Calculated properties

Task: estimate the r²SCAN result for hexagonal Ga$_3$PAs$_2$ (P6$_3$mc) (remark: without LO-TO splitting).
Answer: highest phonon wavenumber at q = 0 (without LO–TO splitting) 375 cm⁻¹

Task: estimate the HSEsol+SOC result for Zr4CdGa (I422) (remark: without LO-TO splitting).
Answer: highest phonon wavenumber at q = 0 (without LO–TO splitting) 277 cm⁻¹

Task: estimate the r²SCAN result for NiAs-type ScTe (P63/mmc) (+1.5% uniaxial strain along [11-20]) (remark: without LO-TO splitting).
Answer: highest phonon wavenumber at q = 0 (without LO–TO splitting) 210 cm⁻¹

Q: What does SG4 give for monoclinic CsHTe (P2$_1$/m) (remark: without LO-TO splitting)?
A: The highest phonon wavenumber at q = 0 (without LO–TO splitting) is 2025 cm⁻¹.

Task: estimate the GFN1-xTB (tight binding) result for Ti6O (P-31m) (remark: without LO-TO splitting).
Answer: highest phonon wavenumber at q = 0 (without LO–TO splitting) 315 cm⁻¹

Q: What does HSE06 give for orthorhombic ZrRhPdAu (Pmmm) (remark: without LO-TO splitting)?
A: The highest phonon wavenumber at q = 0 (without LO–TO splitting) is 198 cm⁻¹.

Task: estimate the r2SCAN+rVV10 result for PdSiS3 (C2/m) (-0.75% uniaxial strain along [010]) (remark: without LO-TO splitting).
Answer: highest phonon wavenumber at q = 0 (without LO–TO splitting) 573 cm⁻¹

Task: estimate the SevenNet-l3i5 (machine-learned potential) result for L12 FePd$_3$ (Pm$\bar{3}$m) (remark: without LO-TO splitting).
Answer: highest phonon wavenumber at q = 0 (without LO–TO splitting) 214 cm⁻¹

Q: What does r²SCAN give for orthorhombic CdHg$_2$Zn$_3$Te$_6$ (Pmm2) (remark: without LO-TO splitting)?
A: The highest phonon wavenumber at q = 0 (without LO–TO splitting) is 186 cm⁻¹.

Q: What does LDA give for monoclinic InCl$_2$Br (C2/m) (remark: without LO-TO splitting)?
A: The highest phonon wavenumber at q = 0 (without LO–TO splitting) is 286 cm⁻¹.

Q: What does SevenNet-l3i5 (machine-learned potential) give for tetragonal Pd$_5$Pb$_7$ (I4mm) (lattice parameters set to Pd$_5$Sn$_7$ values) (remark: without LO-TO splitting)?
A: The highest phonon wavenumber at q = 0 (without LO–TO splitting) is 194 cm⁻¹.

Q: What does r²SCAN give for Sr2CuO2Br (R-3m) (remark: without LO-TO splitting)?
A: The highest phonon wavenumber at q = 0 (without LO–TO splitting) is 649 cm⁻¹.

Task: estimate the PET-OMat-S+D3(BJ) (machine-learned potential) result for orthorhombic RbMg$_3$ZnPAs$_2$ (Pmm2) (remark: without LO-TO splitting).
Answer: highest phonon wavenumber at q = 0 (without LO–TO splitting) 332 cm⁻¹

Task: estimate the PBEsol result for monoclinic ordered Sr$_{0.5}$Ca$_{0.5}$N$_2$ (C2) (remark: without LO-TO splitting).
Answer: highest phonon wavenumber at q = 0 (without LO–TO splitting) 1591 cm⁻¹

Q: What does HSE12 give for tetragonal NbCoRuSi$_2$ (I$\bar{4}$m2) (remark: doubtful: the cells may be in different spin or electronic states, so their differences needn't come from the stated change; without LO-TO splitting)?
A: The highest phonon wavenumber at q = 0 (without LO–TO splitting) is 554 cm⁻¹.

Task: estimate the HSE06 result for tetragonal LaAg$_2$Al$_2$ (I4/mmm) (uniaxial strain ε = +2% along [110]) (remark: without LO-TO splitting).
Answer: highest phonon wavenumber at q = 0 (without LO–TO splitting) 339 cm⁻¹

Q: What does PET-OMat-S (machine-learned potential) give for hexagonal Sc$_4$Al$_3$ (P6/mmm) (remark: without LO-TO splitting)?
A: The highest phonon wavenumber at q = 0 (without LO–TO splitting) is 373 cm⁻¹.

Task: estimate the PBEsol result for rhombohedral BaPd$_2$Zn (R$\bar{3}$m) (remark: without LO-TO splitting).
Answer: highest phonon wavenumber at q = 0 (without LO–TO splitting) 205 cm⁻¹

Task: estimate the r²SCAN result for HfPbGe2O8 (Cmmm) (remark: without LO-TO splitting).
Answer: highest phonon wavenumber at q = 0 (without LO–TO splitting) 801 cm⁻¹

Q: What does BEEF-vdW give for In2HfN2 (R-3m) (remark: without LO-TO splitting)?
A: The highest phonon wavenumber at q = 0 (without LO–TO splitting) is 565 cm⁻¹.

Q: What does PET-OMAD-S (machine-learned potential) give for orthorhombic Ag$_2$S (P2$_1$2$_1$2$_1$) (remark: without LO-TO splitting)?
A: The highest phonon wavenumber at q = 0 (without LO–TO splitting) is 254 cm⁻¹.

Q: What does HSE06 give for tetragonal ZrPd$_2$Zn (I4/mmm) (remark: without LO-TO splitting)?
A: The highest phonon wavenumber at q = 0 (without LO–TO splitting) is 211 cm⁻¹.

Task: estimate the PBEsol result for orthorhombic KAuO$_2$ (Cmcm) ((001) in-plane biaxial strain of +1.5%) (remark: without LO-TO splitting).
Answer: highest phonon wavenumber at q = 0 (without LO–TO splitting) 599 cm⁻¹

Task: estimate the PET-OMAD-S (machine-learned potential) result for rhombohedral GaAl$_4$As$_3$Bi$_2$ (R3m) (remark: without LO-TO splitting).
Answer: highest phonon wavenumber at q = 0 (without LO–TO splitting) 344 cm⁻¹